Simulation summary

When cyclo[CH(SiH$_{2}$)CHCHCHCH]* → cyclo[CH(SiH)CHCHCHCH]* + H* on C54-type TiSi$_{2}$(111) with Si termination is calculated with optB88-vdW//rev-vdW-DF2 (remark: not checked against measurements), the reaction energy with each species adsorbed separately is -0.24 eV.

We ran ωB97M(2)//PBE0-D3(BJ) on the gas-phase reaction Zr(OH)(OMe)3 → Zr(OMe)3 + OH (remark: not checked against measurements) and found that its bond dissociation enthalpy, ΔH_298 is 517.1 kJ mol⁻¹.

We ran r2SCAN+rVV10 on rescaled rev-vdW-DF2 geometries on interstitial oxygen just below the silicon-terminated (10-12) surface of NbSi$_{2}$ (1.0 O atoms/nm², most stable site up to 2.15 Å deep) (remark: the same calculation in rev-vdW-DF2 missed its lab check on pure metals) and found that its O absorption energy relative to H$_{2}$O(g) − H$_{2}$(g) (negative if exothermic) is 0.61 eV and its relative energy (on-surface oxygen taken as zero) is 2.21 eV.

We ran r2SCAN on polar o-Hf$_{0.5}$Zr$_{0.5}$O$_{2}$ co-doped on the cation sublattice with Al (3.12%) and Ta (3.12%) (stress-free, one quasi-random Hf15Zr15AlTaO64 cell, single domain, axis 1 the long one and 3 along the polarization as counted from fluorite) (remark: not checked against measurements) and found that its elastic stiffness constant C$_{11}$ is 336 GPa, its elastic stiffness constant C$_{22}$ is 395 GPa, its elastic stiffness constant C$_{33}$ is 393 GPa, its elastic stiffness constant C$_{23}$ is 128 GPa, its elastic stiffness constant C$_{13}$ is 95 GPa and its elastic stiffness constant C$_{12}$ is 126 GPa.

We ran r2SCAN-D4//ωB97X-D3(BJ) on an intermediate of the gas-phase ligand exchange MoCl4 + AlI3 → MoCl3I + AlClI2 (triplet, with both the old and the new bonds) (remark: not checked against measurements) and found that its enthalpy relative to the separated reactants at 298 K is -73.5 kJ mol⁻¹.

We ran LAK on r2SCAN geometries on an O atom (bonded to 3 In; 3.20 Å from the defect) at interstitial H (charge +1; as a hydroxyl; nearest metals In at 2.7 Å, In at 2.7 Å, In at 2.8 Å, In at 3.2 Å and Ga at 3.4 Å) in amorphous In-Ga-Zn oxide (In:Ga:Zn = 2:1:1) (remark: such values missed their lab check; a learned potential made the glass) and found that its ¹⁷O NMR quadrupolar coupling parameter C_Q is 3.39 MHz.

When an O atom (bonded to 2 In and 1 Ga; 3.80 Å from the defect) at an O vacancy (charge 0; the missing O was bonded to 2 In and 1 Zn; nearest metals In at 1.7 Å, In at 2.0 Å, Zn at 2.6 Å, Ga at 3.4 Å and Ga at 3.7 Å) in amorphous InGaZnO4 is calculated with HSE06 on r2SCAN geometries (remark: such values missed their lab check; a learned potential made the glass), the ¹⁷O NMR quadrupolar coupling parameter C_Q is 3.58 MHz.

When the Mg–Ag pair (neutral atoms, isolated) (lowest electronic state found, spin-unrestricted) is calculated with scalar-relativistic r2SCAN, the total spin squared ⟨S²⟩ at an interatomic distance of 0.5 Å is 3.76, the total spin squared ⟨S²⟩ at an interatomic distance of 0.6 Å is 0.78, the total spin squared ⟨S²⟩ at an interatomic distance of 0.7 Å is 0.77, the total spin squared ⟨S²⟩ at an interatomic distance of 0.8 Å is 3.75, the total spin squared ⟨S²⟩ at an interatomic distance of 0.9 Å is 3.76 and the total spin squared ⟨S²⟩ at an interatomic distance of 1 Å is 1.52.

We ran r2SCAN on HSE06 geometries on Ni on In's site in bixbyite In2O3 (space group Ia-3) (charge 0, spin 1/2, on the In site with 6 O at a mean 2.18 Å, about Ci symmetry, nucleus: In with 6 O at 2.13 to 2.24 Å, 3.27 Å from the atom with the most spin, mean of 2 alike) (remark: the isotropic part lacks core polarization) and found that its A$_{iso}$(¹¹⁵In) is 0.40 MHz and its b(¹¹⁵In) (A∥ = a + 2b) is 0.39 MHz.

We ran ωB97M-V without VV10//ωB97X-D3(BJ) on gaseous Ta(OMe) (name: methoxotantalum) and found that its dipole moment is 1.93 D.

When one Ne atom in hydrogenated amorphous silicon, with 10% H (modelled as H12Si108) (at one cell's lowest site, centred 2.9 Å from the nearest atom of the undisturbed glass, closest contact Ne to Si 2.96 Å) is calculated with rev-vdW-DF2 on r2SCAN+rVV10 geometries (remark: not checked against measurements; a learned potential made the glass), the incorporation energy relative to the isolated gas species (negative if bound) is 0.16 eV.

We ran HSE06 on tungsten at an interstitial site (W$_\text{i}$) in B$_{4}$C (space group Cm) (remark: a lower state may be missing; spin-orbit coupling matters here, and is left out; less sure for a partly filled d or f shell; the host's gap may be too narrow; this method missed its lab check) and found that its (0/1-) defect level above the top of the valence band is 2.64 eV, its (0/1-) defect level below the bottom of the conduction band is 1.16 eV, its (1-/2-) defect level above the top of the valence band is 3.13 eV and its (1-/2-) defect level below the bottom of the conduction band is 0.66 eV.

We ran LAK on r2SCAN geometries on heavily phosphorus-doped SiGe (F-43m, 1.5×10²¹ dopant atoms/cm³ on 6.25% of the germanium sites) (ordered alloy, periodic array of neutral dopants, at the undoped r2SCAN lattice, no spin-orbit coupling) (remark: not checked against measurements; the sampled k-points may miss some valleys) and found that its Fermi energy above the conduction band edge for jellium doping of the pure host to the same electron density is 0.348 eV.

When Ru on Al's site in YAl3N4 (space group Cm) (an ordered alloy, on the 2a site with 4 N neighbours at a mean 1.95 Å) is calculated with r2SCAN (remark: this charge state isn't settled), the nearest-neighbour distance d$_{NN}$ of Ru (neighbour: N), charge -2 is 2.19 angstrom and the ruthenium displacement from the lattice site in the -2 charge state is 0.13 angstrom.

When the reaction Mo((CH3)3CN)2(N(CH3)2)2* → Mo((CH3)3CN)2(CH3NCH2)(N(CH3)2)* + H* on Si-terminated tetragonal MoSi2(112) is calculated with optB88-vdW//rev-vdW-DF2 (remark: the same calculation in rev-vdW-DF2 missed its lab check; the surface itself rearranges; the barrier may be far too high, as the path may not begin at the reactant's lowest pose), the E$_{a}$ from the adsorbed reactant is 1.39 eV and the E$_{a}$,app (from the gas-phase reactant) is -1.86 eV.

When an O atom (bonded to C and Hf; one of 4 alike) of intact adsorbed Hf(OiPr)4 on (101) face of alpha-cristobalite SiO$_{2}$ carrying 4.9 hydroxyls per square nanometre as single silanols (coverage 0.61 per nm²) is calculated with PBEsol ΔSCF on r2SCAN+rVV10 geometries (remark: not checked against measurements; at best metastable, as a reacted form is lower), the core-level O 1s binding-energy shift (relative to O bonded to C and Hf in gaseous Hf(OiPr)4) is -0.22 eV.

When the sublimation Zn2(C9H18NS2)4(s) → Zn2(C9H18NS2)4(g) (C9H18NS2 has SMILES CCCCN(CCCC)C(=S)[S-]) (molecular crystal, space group P21/c, 4 formula units per primitive cell, an ordered model of a disordered crystal) is calculated with r2SCAN-D4//rev-vdW-DF2 (remark: the same calculation in rev-vdW-DF2 missed its lab check on differences between like compounds), the ΔE$_{sub}$ (static, no vibrations) is 281.5 kJ mol⁻¹, the ΔH$_{subl}$ at 298 K (est., static energy less 2RT) is 276.5 kJ mol⁻¹ and the van der Waals (D4) contribution to the static-lattice sublimation energy is 174.6 kJ mol⁻¹.

When the P21/c monoclinic phase of ZrO$_{2}$ with Ge dopants occupying 25% of cation sites (stress-free, one quasi-random Zr24Ge8O64 cell) is calculated with r2SCAN+rVV10 (remark: not checked against measurements; the monoclinic phase is strongly distorted), the ε$_{∞}$ (mean) is 4.75.

When the sixth transition state in the aqueous cleavage of the Si-N bond of Si(NH2)2F-NHSiH3 (a cluster model of silicon nitride) by HF (6 further explicit waters, etchant at 1 mol/L, associative path; at this point: H transfer) is calculated with ωB97M-V/SMD//B3LYP-D4, the Si(central)–N(leaving) Wiberg index is 0.43, the intrinsic atomic orbital (IAO) charge on the Si center is 1.84 e and the leaving N atom charge (IAO) is -0.92 e.

We ran ωB97M-V//r2SCAN+rVV10 on the reaction Cl* + SiH2Cl2 → H* + SiHCl3 on Si$_{0.5}$Ge$_{0.5}$(100)-(2×1):Cl (1 Cl per dimer atom) (1.22 nm² cell) (remark: not checked against measurements; one random arrangement of the alloy) and found that its final-state energy with products adsorbed, relative to reactants at infinite separation is -0.69 eV, its energy of the separated products relative to the separated reactants is -0.33 eV and its by-product desorption energy is 0.36 eV.

When a stepped Ag(100) surface with a single Cu adatom at a close-packed step is calculated with transition-state theory on r2SCAN+rVV10 (remark: this method missed its lab check on barriers), the step-edge diffusion hop rate per path along the lower side of the step at 25 °C is 150000 s⁻¹, the step-edge diffusion hop rate per path along the lower side of the step at 100 °C is 4.7e+06 s⁻¹, the step-edge diffusion hop rate per path along the lower side of the step at 250 °C is 2.3e+08 s⁻¹ and the step-edge diffusion hop rate per path along the lower side of the step at 400 °C is 2.1e+09 s⁻¹.

We ran rev-vdW-DF2//r2SCAN+rVV10 on the reaction MoO2Cl* → MoO2* + Cl* (further dissociation; following MoO2Cl2 → MoO2Cl* + Cl*; the grafted Mo is bonded to three Pt of the surface) on adsorbate-free Pt(111) (1.07 nm² cell) (remark: not checked against measurements; its electronic state is in doubt) and found that its energy of reaction is 0.55 eV and its reaction energy to the product, at the best site found is 0.52 eV.

When the reaction Fe(PF$_{3}$)$_{2}$⁺(g) → Fe(PF$_{3}$)(g) + PF$_{3}$⁺(g) is calculated with ωB97M-V//ωB97X-D3(BJ) (remark: not checked against measurements; a ground state's spin is unsure), the fragmentation energy at 0 K is 6.34 eV.

We ran r2SCAN+rVV10 with HSE06 band edges on interstitial Ta in In3AlAs4 (space group P-43m) (an ordered alloy) (remark: a lower state may be missing; a further charge may be stable) and found that its q$_{min}$ (lowest stable charge state) is 0.00 e.

When a Zn atom (bonded to 4 O; to 5 O without the defect; 2.64 Å from the defect) at interstitial H (charge -1; as H on metal; nearest metals In at 1.8 Å, In at 2.1 Å, Zn at 2.6 Å, Ga at 3.1 Å and In at 3.2 Å) in amorphous InGaZnO_x (In/Ga/Zn molar ratio 3/1/2) is calculated with HSE06 on r2SCAN geometries (remark: such values missed their lab check; a learned potential made the glass; usually not the lowest form at this charge), the ⁶⁷Zn C_Q is -28.5 MHz.

When the reaction O-ZnEt* + OH → O-Zn(OH)* + Et (ligand's substitution by a radical; following O-H* + ZnEt2 → O-ZnEt* + C2H6; the grafted Zn is bonded to one O and one OH of the surface) on hydroxylated wurtzite ZnO(0001) with 5.6 bridging OH/nm² (1.08 nm² cell) is calculated with HSE06-D3(BJ)//r2SCAN+rVV10 (remark: not checked against measurements; no saddle was found; the polar slab has an unscreened field; the surface has already gained unpaired spins), the E$_{a}$ from the adsorbed state is 0.50 eV.

When the reaction CH3NHCCH2* → CH2CNHCH2* + H* on Ni(111) is calculated with rev-vdW-DF2 (remark: not checked against measurements), the reaction energy with each species adsorbed separately is 0.03 eV.

When AlMe3 adsorbed on bare rutile TiO2(110) (coverage 0.87 per nm², intact) is calculated with r2SCAN+rVV10 (remark: partly dissociated, with a bond stretched by over 18%; at best metastable, as a reacted form is lower in r2SCAN+rVV10), the net charge of the adsorbed species by Bader partitioning is 0.35 e and the vacuum energy level shift on adsorption is -0.16 eV.

When the reaction [C4H10O3P]H* + HfCl4 → [C4H10O3P]HfCl3* + HCl at a full inhibitor layer of butylphosphonic acid (bound by BuPO3H2 → PC4H10O3* + ½ H2; 5.4 per nm²) on bare tungsten(110) (1.48 nm² cell) is calculated with rev-vdW-DF2//r2SCAN+rVV10 (remark: not checked against measurements; from a constrained structure, not a true saddle), the transition-state energy referenced to the reactants at infinite separation is 2.90 eV and the activation barrier relative to the adsorbed state is 3.31 eV.

When N_O in an amorphous-SiO$_{2}$ stack between W(110) electrodes carrying 1.8×10¹⁴ additional O per cm² (1.3 Å from the electrode's outer plane at interface 1, at a site bonded to 1 Si + 2 W, 8.8×10¹³ per cm²) is calculated with HSE06 (remark: one site in one model; not checked against measurements), the defect formation energy for electrons exchanged with the electrode Fermi level, with respect to N$_{2}$ and O$_{2}$ molecules is 2.01 eV.

We ran r2SCAN + Landauer transport on the bcc Mo(110) / 4 atomic planes of fcc Rh(111) / bcc Mo(110) junction (listed from the bottom up, matched at 5:6:5 surface cells, strained by up to 2.8%, each crystal's close-packed rows turned from the last one's by 19° then 19°) (remark: this method missed its lab check on sharp joins of pure metals; an idealized interface) and found that its resistance–area product (RA) is 1.73 fΩ m², its R̄ is 66.0 % and its Landauer conductance per unit area is 0.3817 ×10¹⁵ S/m².

When Zr$_{2}$PbC MAX phase (r2SCAN structure) is calculated with PBEsol + Boltzmann transport with a constant relaxation time (remark: the same calculation in r2SCAN missed its lab check on Hall coefficients for a constant mean free path; so anisotropic that a polycrystal's value can lie far from the mean), the ordinary R$_{H}$ at 295 K (H ∥ a, low-field limit, negative if electron-like) is -6.02 ×10⁻¹⁰ m³/C, the R$_{H}$ (ordinary, B → 0, B ∥ c, T = 295 K, negative if electron-like) is -2.00 ×10⁻¹⁰ m³/C and the ordinary ⟨R$_{H}$⟩ (295 K, B → 0, orientation average) is -4.68 ×10⁻¹⁰ m³/C.